First-principles data

## Li₂NbO₆Ta (space group R3)
PET-OMat-S (machine-learned potential) results
volume: 11 Å³ per atom

## FeTeS (space group Pmn21), (010) surface, 19.4 Å film
DFT-PBE results
remark: doubtful
mean distance to the nearest neighbour: 2.317 Å
distance between the film's outermost nuclei: 20.55 Å
shortest distance between two atoms: 2.124 Å

## Cl₃CsLi₂ (space group Cmcm), (110)-oriented surface, 21.9 Å thick film
MACE-MPA-0+D3(BJ) (machine-learned potential) results
surface energy: 0.2 J/m²

## N₂ScY (space group P4/mmm), (110)-oriented surface, 11.8 Å thick film
HSE03 results
electron affinity: 2.8 eV

## CGeSiSn (space group P3m1)
DFT-PBEsol results
lattice constant a: 3.703 Å
lattice constant c: 6.172 Å
density: 5.243 g/cm³
mean distance to the nearest neighbour: 2.099 Å
shortest distance between two atoms: 1.905 Å

## PbSO3 (space group P21/m), (010) surface, 5.3 Å film
DFT (r2SCAN) results
mean distance to the nearest neighbour: 1.695 Å
distance between the film's outermost nuclei: 4.754 Å
shortest distance between two atoms: 1.481 Å

## hexagonal close-packed Pb
DFT-PBEsol results
density of states within about 0.2 eV of the Fermi level: 0.546 states/eV per atom

## LiScS2 (space group R-3m), (11-20) surface, 3.7 Å film
DFT-PBE results
mean distance to the nearest neighbour: 2.398 Å
distance between the film's outermost nuclei: 2.145 Å
shortest distance between two atoms: 2.394 Å

## Pb₅S₄Se (space group I4/mmm), (110)-oriented surface, 8.8 Å thick film
PET-MAD-S 1.6 (machine-learned potential) results
surface energy: 0.3 J/m²

## pyrite-type As₂Ni (space group Pa3̄)
DFT (r2SCAN) results
Poisson's ratio (Hill average): 0.253
longitudinal speed of sound in a polycrystal: 5.573 km/s
transverse speed of sound in a polycrystal: 3.204 km/s
elastic Debye temperature: 421.7 K

## Hg₃S₄Se₂Zn₃ (space group P1)
DFT-PBE results
energy of formation: -0.5 eV per atom

## AlAs₃InSc (space group P3m1)
DFT-PBE results
density of states within about 0.4 eV of the Fermi level: 0.320 states/eV per atom

## InCl (space group Cmcm), neutral Cl vacancy, 24-atom cell
DFT-PBEsol results
mean outward shift of the defect site's first shell of neighbours: -0.244 Å
largest shift of a host atom: 0.504 Å

## Al₂CuIr (space group Cmme), (110)-oriented surface, 8.7 Å thick film
r2SCAN+SOC results
density of states within about 0.2 eV of the Fermi level: 0.364 states/eV per atom

## scheelite-type LuO₄V
DFT-PBE results
mean electronic relative permittivity: 5.084
long-wavelength refractive index (mean over directions): 2.255
birefringence (extraordinary less ordinary index): -0.123

## tetragonal BaO₂, (001)-oriented surface, 3.5 Å thick film
PW91 results
ionization potential: 4.0 eV

## Si4GeSn3 (space group P2), As substituting for Sn (next to 2 Si and 2 Sn), 1 in 12
DFT-PBE results
substitution energy: 0.0 eV

## Cs8BaPbBr12 (space group R-3)
DFT-PBE results
bulk modulus: 10 GPa

## GaO₃Sc (space group P3m1), isolated sheet, 4 layers thick
SevenNet-l3i5+D3(BJ) (machine-learned potential) results
cleavage energy: 0.9 J/m²

## AlCNW (space group P3m1), (112̄0)-oriented surface, 4.7 Å thick film
DFT-PBE results
surface energy: 1.7 J/m²

## SSb₄Se₅, isolated sheet
HSE03 results
theoretical band gap: 1.4 eV

## AuLi₃ (space group Fm3̄m), neutral V_Li center (next to 4 Au and 4 Li), in the gold-rich limit, using a cell of 32 atoms
DFT (LDA) results
remark: doubtful: it includes the strain energy of another functional's geometry
defect formation energy: 0.3 eV

## S₂Sc₂Se (space group I4̄m2), (100)-oriented surface, 5.7 Å thick film
r2SCAN+D3(BJ) results
remark: doubtful: it includes the strain energy of another functional's geometry
surface energy: 0.8 J/m²

## 1T-HfSe₂, Nb_Hf center, 1 of 9 replaced
PBE+D3(BJ) results
remark: doubtful
net spin moment of the cell: 0.378 μB
largest spin moment on one atom: 0.165 μB

## Hf2S3Se (space group Cm)
r2SCAN+D3(BJ) results
theoretical band gap: 1.2 eV

## HfSi, (100) thin film, ≈14 Å thick, Hf → Zr substitution at the outermost Hf sites
hybrid DFT (HSE06) results
remark: doubtful: this k-mesh is coarse for a metal
work function: 2.5 eV

## BeCd4Se2Te3 (space group Cm)
DFT (r2SCAN) results
volume: 30 Å³ per atom

## O₄RuTi (space group P4̄2₁m), (100)-oriented surface, 9.3 Å thick film
DFT-PBE results
surface energy: 1.1 J/m²

## Bi₂GeSe₂Te₂ (space group R3m), isolated sheet, 1L
DFT-PBE results
remark: doubtful
electron affinity: 5.5 eV

## GaInSeTe (space group Cm)
r2SCAN+D3(BJ)-ATM+SOC results
remark: doubtful: it includes the strain energy of another functional's geometry
energy of formation: -0.5 eV per atom

## Ga2Al3Sb5 (space group C2)
RPBE results
remark: doubtful: it includes the strain energy of another functional's geometry
energy of formation: -0.2 eV per atom

## sphalerite (SZn), neutral V_Zn center, periodic cell with 32 atoms
DFT-PBEsol results
remark: doubtful: the moment doesn't fit the electron count, so bands are partly filled on this k-mesh
net spin moment of the cell: 0.876 μB
largest spin moment on one atom: 0.084 μB